Simulation summary

(110)-oriented RuPdGa2 surface (#123), thickness t = 8.6 Å by HSE06 (remark: doubtful) -> vacuum work function 4.8 eV
MgPdGa, film with its surfaces parallel to the (10-10) planes, thickness ≈ 8 Å, indices referred to the ordered cell, Y substituted for the outermost Ga by r2SCAN -> vacuum work function 3.5 eV
(110)-oriented AuBi surface (#225), thickness t = 14.4 Å by HISS+SOC -> vacuum work function 4.5 eV
CoCu3Sn6 (P21/c), (001) surface, 13.7 Å film by LDA -> vacuum work function 4.3 eV
U3Si (I4/mcm), (101) surface, 4.8 Å film by PBEsol+SOC -> vacuum work function 3.8 eV
MoPd2Si3 (Pmc21), (010) surface, 18.3 Å film by r2SCAN -> vacuum work function 4.1 eV
Rh2PdZn3 (P4/mmm), (101) surface, 11.3 Å film by LDA -> vacuum work function 4.1 eV
(110)-oriented CuGeP2 surface (#122), thickness t = 3.7 Å by optB88-vdW -> vacuum work function 5.4 eV
(101)-oriented Sc4ZrNi5 surface (#123), thickness t = 9.2 Å by PBEsol -> vacuum work function 3.8 eV
(10-11)-oriented Pd2AuSi4 surface (#166), thickness t = 10.0 Å by r²SCAN+SOC -> vacuum work function 4.9 eV
(010)-oriented Sc2CoSi2 surface (#12), thickness t = 7.8 Å by PBEsol -> vacuum work function 4.1 eV
(001)-oriented Fe2PdNi6 surface (#12), thickness t = 21.4 Å by r2SCAN -> vacuum work function 4.4 eV
(111)-oriented L12 Pt3In surface, thickness t = 4.6 Å by HSE06 -> vacuum work function 5.0 eV
(110)-oriented Ta4Ru3Al surface (#123), thickness t = 4.2 Å by PBEsol -> vacuum work function 4.4 eV
Zr2Sn (I4/mmm), (100) surface, 9.3 Å film by PBEsol -> vacuum work function 3.9 eV
Hf2Ni4ZnGa (P-3m1), (11-20) surface, 10.1 Å film by PBEsol -> vacuum work function 4.5 eV
(001)-oriented NbVMo3 surface (#63), thickness t = 6.6 Å by PBEsol -> vacuum work function 4.7 eV
(110)-oriented Sc4Rh3Cu surface (#123), thickness t = 6.7 Å by r²SCAN+SOC -> vacuum work function 3.9 eV
(110)-oriented ScIrCoIn surface (#216), thickness t = 8.9 Å by LDA -> vacuum work function 4.5 eV
(001)-oriented NbMoSi surface (#62), thickness t = 8.0 Å by vdW-DF-cx -> vacuum work function 4.3 eV
FeB2 (P63/mmc), (10-10) surface, 4.8 Å film by PBEsol+SOC -> vacuum work function 4.6 eV
(110)-oriented V2Pt3Zn surface (#123), thickness t = 7.7 Å by PBEsol -> vacuum work function 4.9 eV
(010)-oriented RuAl2 surface (#70), thickness t = 10.0 Å by HSE03 -> vacuum work function 4.8 eV
(101)-oriented TaSn2 surface (#140), thickness t = 4.3 Å by r2SCAN (remark: doubtful: the cells may differ in a second way, such as a distortion that only some of them made, so their differences needn't come from the stated change) -> vacuum work function 4.4 eV